DFT results

* ordered Ga0.75Al0.25P (P-43m), Ge_Ga, an ordered alloy, with the pure elements as reservoirs: rev-vdW-DF2 with HSE06 band edges (remark: not checked against measurements) formation energy with Fermi level in mid gap 1.10 eV, most stable charge with Fermi level in mid gap 1 e
* clean (0001) surface of cobalt, surface Co atom (bonded to 9 Co, and to O and C of the adsorbate; 0.1 Å above the adsorbate-free surface's top heavy atom) beside the adsorbed product of the step W(CO)5* → W(CO)4* + CO* (earlier: W(CO)6 dissociates at its bond to CO), coverage 1.19 per nm²: RPBE ΔSCF on r²SCAN+rVV10 geometries (remark: its lab check passed, but had no case like this; its calibration, in a metal, may not carry over; the product may have lower forms; about the mean of a spin-split line) core-level Co 2p3/2 binding energy (from the Fermi level, calibrated to one measured line) 778.12 eV
* bare Al(100), one impact of a neutral 25 eV Ar atom, incident along the normal, on a line that passes 1.06 Å from Al at the top and 1.96 Å from Al at the top, slab at 0 K, depths below the host's highest atom, negative above it: r²SCAN molecular dynamics (remark: one trajectory, not a mean) distance from the projectile to its nearest atom (at 36 fs) 2.03 Å, distance from the projectile to its nearest atom (at 49.9 fs) 2.14 Å, distance from the projectile to its nearest atom (at 131.7 fs) 3.22 Å, distance from the projectile to its nearest atom (at 201.9 fs) 3.59 Å, distance from the projectile to its nearest atom (at 229.1 fs) 3.71 Å, distance from the projectile to its nearest atom (at 283.7 fs) 4.24 Å
* nitrogen-vacancy–fluorine complex near the interface of Si3N4-capped polar GaN, 1.4 Å into the GaN from interface 1, the Ga face, (0001), of GaN against Si3N4: HISS (remark: one site in one model; the same calculation in HSE06 missed its lab check) transition level above valence band of GaN (+2/0) 3.10 eV
* baddeleyite (ZrO2), Ca_Zr–N_O, charge +3, on the O site with 3 Zr at 2.05 to 2.16 Å: r²SCAN Bader charge of O (one atom 3.5 Å from the defect's centre) -1.31 e, Bader charge of O (one atom 3.8 Å from the defect's centre) -1.34 e, Bader charge of O (one atom 4.1 Å from the defect's centre) -1.31 e, Bader charge of O (mean over 2 atoms 4.4 Å from the defect's centre) -1.35 e, Bader charge of O (one atom 4.6 Å from the defect's centre) -1.33 e, Bader charge of O (one atom 5.5 Å from the defect's centre) -1.33 e
* the aqueous conversion of [MoO(C3H2O4)(H2O)3] (distorted octahedral, singlet, ligand bound by 2 carboxyl O) to [MoO(C3H2O4)(H2O)2] (square pyramidal, singlet, ligand bound by 2 carboxyl O), balanced by liquid water; ligand, in any protonation state: malonate: ωB97M-V/SMD//B3LYP-D4 with no outer waters (remark: not checked against measurements) standard Gibbs energy change at 25 °C 6.6 kJ/mol
* GaAs, Ga_As, net spin 0 μB at charge 0 and 1 μB at charge -1: DD-r²SCAN (remark: the spin is unsure; such values missed their lab check) relaxation energy (charge 0, from the geometry of charge -1) 0.13 eV, Huang Rhys factor (charge 0, from the geometry of charge -1) 11, effective phonon energy (charge 0, along the 0/-1 configuration coordinate) 11 meV, relaxation energy (charge -1, from the geometry of charge 0) 0.31 eV, Huang Rhys factor (charge -1, from the geometry of charge 0) 15, effective phonon energy (charge -1, along the 0/-1 configuration coordinate) 20 meV
* clean (110) surface of molybdenum, surface Mo atom (bonded to 10 Mo, and to Zn of the adsorbate; level with the adsorbate-free surface's top heavy atom; one of 3 alike) beside intact adsorbed ZnMe2, coverage 0.89 per nm²: RPBE ΔSCF on r²SCAN+rVV10 geometries (remark: its lab check passed, but had no case like this; at best metastable, as a reacted form is lower) core-level Mo 3d5/2 binding energy (from the Fermi level, calibrated to one measured line) 227.65 eV, core-level Mo 3d5/2 binding-energy shift (relative to the substrate's own line) -0.24 eV
* gas-phase ligand-exchange reaction HfF4 + BBr3 → HfBrF3 + BBr2F: transition-state theory with Eckart tunneling on PW6B95-D3(BJ)//ωB97X-D3(BJ) (remark: not checked against measurements; part of the path wasn't followed, so the barrier may be higher; overstated, as the saddle lies below the reactants) log10 of the rate constant in cm³ molecule⁻¹ s⁻¹ (100 °C, high-pressure limit) -13.2, log10 of the rate constant in cm³ molecule⁻¹ s⁻¹ (200 °C, high-pressure limit) -13.4, log10 of the rate constant in cm³ molecule⁻¹ s⁻¹ (300 °C, high-pressure limit) -13.6, log10 of the rate constant in cm³ molecule⁻¹ s⁻¹ (400 °C, high-pressure limit) -13.6
* a free-standing (101) film of 6 cation layers cut from tetragonal (P42/nmc) HfO2, indexed on a 3.6 × 3.6 × 5.2 Å cell, bare, doped with 1 Be for Hf and 1 O vacancy per 45 Å² cell, dopants in the middle layers: r²SCAN+rVV10 (remark: not checked against measurements; the doped film is only metastable) mean change on doping in the bond vectors of cation layer 1 (counted from the surface, mean of both faces) 0.19 Å, mean change on doping in the bond vectors of cation layer 2 (counted from the surface, mean of both faces) 0.29 Å, mean change on doping in the bond vectors of cation layer 3 (counted from the surface, mean of both faces) 0.31 Å
* monolayer of MoS2, one impact of a neutral 5 eV F atom, incident along the normal, aimed at a point 0.1 Å from the highest Mo atom, on a line that passes 1.77 Å from S at the top and 1.80 Å from S at the top, slab at 0 K, depths below the host's highest atom, negative above it: r²SCAN molecular dynamics (remark: one trajectory, not a mean) kinetic energy of the projectile (at 1.2 fs) 5.47 eV, kinetic energy of the projectile (at 9.6 fs) 5.55 eV, kinetic energy of the projectile (at 18.1 fs) 5.29 eV, kinetic energy of the projectile (at 27.3 fs) 3.37 eV, kinetic energy of the projectile (at 48.3 fs) 0.11 eV, kinetic energy of the projectile (at 81 fs) 0.37 eV
* Si(100)-(2×1) with mixed OH/H termination, one OH and one H on every dimer, all OH on a common side of the row, etch step (*Si)2(*SiH)Si(OH) + HF(g) + HF(g) → (*Si)2SiF(OH) + *SiH2 + HF(g) (HF breaking the Si-Si dimer bond, with a second HF as the proton's relay), 1.18 nm² cell: r²SCAN+rVV10 (remark: the surface is metastable, as it has a lower form) zero-point correction to the activation barrier (from the adsorbed state) -0.18 eV, zero-point correction to the transition-state energy (relative to the separated reactants) -0.01 eV, zero-point correction to the co-adsorption energy of both molecules before reaction 0.18 eV, zero-point correction to the reaction energy (from the separated reactants to the separated products) 0.03 eV
* substitutional Ga on an Hf site near the amorphous HfO2/amorphous InGaZnO4 interface, 2.0 Å into the amorphous HfO2 from interface 2, at a site bonded to 6 O: HSE06 (remark: one site in one model; involves a charge at which the stack's own anions bond to each other; not converged with the cell's size; this method missed its lab check; includes rebonding) mass-weighted displacement ΔQ between the charge states (+1/-1) 18.2 amu^½ Å
* polar orthorhombic (Pca21) Hf0.5Zr0.5O2 with Y on 12.5% of the cation sites and Mo on 6.25% of the cation sites, stress-free, one quasi-random Hf13Zr13Y4Mo2O64 cell, uniform polarization reversal through the tetragonal structure: LDA (remark: not checked against measurements; the tetragonal structure is distorted) switching barrier 28.5 meV per formula unit, energy of the reversed state relative to the start, with the dopants left in place 2.9 meV per formula unit, spontaneous polarization (half the charge switched along c) 52.1 μC/cm²
* MoSi2 (I4/mmm), Rh diffusing by the vacancy mechanism, on Mo's site, paired with a vacancy of Mo: r²SCAN (remark: not checked against measurements; an upper bound; activation energies built on it missed their lab check) migration barrier (within the (001) plane) 6.06 eV, upper bound on the migration barrier (in all three dimensions) 7.38 eV, top of the highest hop in which the guest moves (above the lowest guest-vacancy pair) 3.86 eV
* a free-standing (110) film of 6 cation layers cut from rutile (P42/mnm) TiO2, 2×1 cell, bare, doped with 1 Ge for Ti per 38 Å² cell, dopants in the second cation layer: r²SCAN+rVV10 (remark: not checked against measurements) solution energy (taking up rutile GeO2 and giving off rutile TiO2) 0.300 eV per Ge, change on doping in the vacuum-level step (face near the dopants minus far face) -0.02 eV